Simulation summary

| crystal | symmetry | functional | magnetic moment per atom [μ_B/atom] |
|---|---|---|---|
| CaHg3 | P63/mmc | r2SCAN+rVV10 | 0.00 |
| PdSnSe | P213 | r2SCAN+rVV10 | 0.00 |